At the r2SCAN+rVV10 level, single Al atom on suspended single-layer GaSe with one V_Se in the top face (where it lands from above) (remark: this method missed its lab check) shows a z coordinate relative to the sheet's mid-plane of 2.89 angstrom.
At the r2SCAN+rVV10 level, Ru/h-BN free-standing monolayer with a pentagon-heptagon grain boundary, tilt angle 21.8°, homoelemental B-B bonds (one Ru atom) (where it lands from below) (remark: this method missed its lab check) shows a z coordinate relative to the sheet's mid-plane of -1.57 angstrom.
According to r2SCAN+rVV10, single Na atom on suspended single-layer 1T-TiS2 with one V_S in the top face (where it lands from below) (remark: this method missed its lab check) has a z coordinate relative to the sheet's mid-plane of -3.22 angstrom.
According to r2SCAN+rVV10, single Fe atom on suspended single-layer 1T-PtS2 with one V_S in the top face (at the transition state for passing through) has a z coordinate relative to the sheet's mid-plane of 0.38 angstrom, a Bader charge on the Fe atom of 0.96 e, a Hirshfeld spin moment of Fe of 3.38 μB, a net spin moment of 4 μB, a d_min(Fe–Pt) of 2.31 angstrom and a d_min(Fe–S) of 2.40 angstrom.
According to r2SCAN+rVV10, single Ta atom on suspended single-layer 1T-HfS2 with one V_S in the top face (where it lands from below) (remark: this method missed its lab check) has a z coordinate relative to the sheet's mid-plane of -2.00 angstrom.
According to r2SCAN+rVV10, Mg/h-BN free-standing monolayer with a pentagon-heptagon grain boundary, tilt angle 21.8°, homoelemental B-B bonds (one Mg atom) (at the transition state for passing through) has a z coordinate relative to the sheet's mid-plane of 0.29 angstrom, a Bader charge on the Mg atom of 1.64 e, a Hirshfeld spin moment of Mg of 0.00 μB, a net spin moment of 0 μB, a d_min(Mg–N) of 1.84 angstrom and a d_min(Mg–B) of 2.00 angstrom.
According to r2SCAN+rVV10, Sn/h-BN free-standing monolayer with a pentagon-heptagon grain boundary, tilt angle 21.8°, homoelemental B-B bonds (one Sn atom) (at the transition state for passing through) has a z coordinate relative to the sheet's mid-plane of 0.06 angstrom, a Bader charge on the Sn atom of 0.72 e, a Hirshfeld spin moment of Sn of 0.00 μB, a net spin moment of 0 μB, a d_min(Sn–N) of 1.99 angstrom and a d_min(Sn–B) of 2.07 angstrom.
According to r2SCAN+rVV10, single Na atom on suspended single-layer InSe with one V_Se in the top face (at the transition state for passing through) has a z coordinate relative to the sheet's mid-plane of -1.95 angstrom, a Bader charge on the Na atom of 0.79 e, a Hirshfeld spin moment of Na of 0.01 μB, a net spin moment of 1 μB, a d_min(Na–Se) of 2.56 angstrom and a d_min(Na–In) of 2.73 angstrom.
At the r2SCAN+rVV10 level, one Zn atom on free-standing monolayer 1H-WSe2 with two neighbouring Se vacancies in the upper face (where it lands from below) (remark: this method missed its lab check) shows a z coordinate relative to the sheet's mid-plane of -4.54 angstrom.
According to r2SCAN+rVV10, Cu adatom on free-standing 1H-WS2 monolayer with a WS_3 vacancy cut from the upper face, one W removed with three of its S neighbours (where it lands from below) (remark: this method missed its lab check) has a z coordinate relative to the sheet's mid-plane of -0.30 angstrom.
At the r2SCAN+rVV10 level, one Mo atom on free-standing monolayer 1H-WS2 with one S vacancy in the upper face (where it lands from above) (remark: this method missed its lab check) shows a z coordinate relative to the sheet's mid-plane of 1.98 angstrom.
According to r2SCAN+rVV10, one Ta atom on free-standing monolayer 1T-PtS2 with one S vacancy in the upper face (where it lands from above) (remark: this method missed its lab check) has a z coordinate relative to the sheet's mid-plane of 0.15 angstrom.
At the r2SCAN+rVV10 level, one Pt atom on free-standing monolayer 1T-ZrS2 with one S vacancy in the upper face (at the transition state for passing through) shows a z coordinate relative to the sheet's mid-plane of 0.11 angstrom, a Bader charge on the Pt atom of -0.89 e, a Hirshfeld spin moment of Pt of 0.00 μB, a net spin moment of 0 μB, a d_min(Pt–Zr) of 2.49 angstrom and a sheet deformation energy of 1.28 eV.
At the r2SCAN+rVV10 level, single Mo atom on suspended single-layer GaS with one V_S in the top face (where it lands from below) (remark: this method missed its lab check) shows a z coordinate relative to the sheet's mid-plane of -3.95 angstrom.
At the r2SCAN+rVV10 level, single Sn atom on suspended single-layer 1T-HfS2 with one V_S in the top face (where it lands from below) (remark: this method missed its lab check) shows a z coordinate relative to the sheet's mid-plane of -3.10 angstrom.
At the r2SCAN+rVV10 level, Fe/h-BN free-standing monolayer with a pentagon-heptagon grain boundary, tilt angle 21.8°, homoelemental B-B bonds (one Fe atom) (at the transition state for passing through) shows a z coordinate relative to the sheet's mid-plane of 0.33 angstrom, a Bader charge on the Fe atom of 0.59 e, a Hirshfeld spin moment of Fe of 2.03 μB, a net spin moment of 2 μB, a d_min(Fe–N) of 1.77 angstrom and a d_min(Fe–B) of 1.81 angstrom.